Simulation summary

According to OFR2, MoNiCu [I4mm] has an atomic volume of 12.3 Å^3/atom.
According to DFT-HSE06, columbite titanium(IV) oxide (-1.5% biaxial strain in the (001) plane, other dimensions held) has a computed minimum direct energy gap of 4.281 eV. As measured, unstrained TiO2 (anatase, I41/amd) has a smallest direct gap of 3.5 eV.
At the DFT-r2SCAN level, Cs2Be2Br5Cl [Cm] shows an average distance from Cl to the nearest atom of 2.071 Å and an average distance from Br to the nearest atom of 2.172 Å.
According to LAK, CdPtNiPb [F-43m] has an atomic volume of 19.0 Å^3/atom.
According to DFT-PBEsol, K2TeS2 [Cmc21] has a CBM effective mass of 0.46 m_e.
According to DFT-HSE06, Ca3Cd2Cu2As4 [P-3m1] (-0.75% biaxial strain in the (11-20) plane) has a computed energy gap of 0.94 eV.
At the r2SCAN+rVV10 level, La2CdSi2 [Immm] shows a ΔHf of -0.62 eV atom⁻¹.
At the DFT-PBEsol level, Rb2SnZn2Te4 [C2/m] (remark: doubtful) shows an average high-frequency dielectric constant of 8.724 and a mean long-wavelength refractive index of 2.954.
According to SCAN+rVV10, Y2GaCu3O6 [C2/m] has an atomic volume of 13.7 Å^3/atom.
According to DFT-r2SCAN, LaSc3GaN5 [R3m] has a density of 5.626 g/cm³, an average nearest-neighbor distance of 2.268 Å, a length of lattice vector a of 3.260 Å, a cell length c of 39.79 Å and a mean distance between the lanthanum site and the 6 closest atoms of 2.500 Å.
According to rVV10, Au2P2Se3S [P1] has a lowest optical-branch frequency at the BZ center (negative for an imaginary mode) of 49.61 cm-1.
According to PET-MAD-S 1.6 (machine-learned potential), Cd2Sn2As2BiSb [C2] has a bulk modulus of 45 GPa.
At the rev-vdW-DF2 level, NiSn3Pb [C2221] (remark: doubtful: it includes the strain energy of another functional's geometry) shows a mixing enthalpy with respect to I4/mmm NiSn4 and I4/mmm NiPb4 of 9.170 meV per atom.
At the DFT-r2SCAN level, Ba2AgSb [R3m] shows a CBM effective mass of 0.43 m_e.
According to DFT-r2SCAN, AlPOTeSe2 [P1] has a hole effective mass (harmonic mean over directions) of 1.064 m_e, a highest Γ-point phonon frequency of the simulation cell of 957.7 cm-1 and a mixing enthalpy with respect to P1 AlPOSe3 and P1 AlPOTe3 of 6.347 meV per atom.
According to DFT-r2SCAN, Mg5ZnO6 [P4/mmm] (at 4.5 GPa) has a length of lattice vector a of 2.953 Å, a cell length c of 12.53 Å, a density of 4.300 g/cm³, an average nearest-neighbor distance of 2.078 Å, a shortest Zn–neighbor distance in the first coordination shell of 2.088 Å and a longest Zn–X distance (X = first-shell neighbor) of 2.122 Å.